Computed values

MACE-MPA-0 (machine-learned potential) predicts that L12 Pd3Mn in Pm-3m has a K0 of 141 GPa. GFN1-xTB (tight binding) predicts that trigonal ordered Ge0.125Si0.875C in P3m1, trigonal has a K0 of 200 GPa. DFT-PBE gives trigonal ordered Cd0.5Zn0.5Te in P3m1, trigonal a K0 of 38 GPa. EAM (force field) predicts that NiAg in R-3m has a K0 of 127 GPa.